CuO2Sn in Cm, monoclinic, atomically thin sheet, 2-layer-thick film | rev-vdW-DF2 | work function Φ 4.65 eV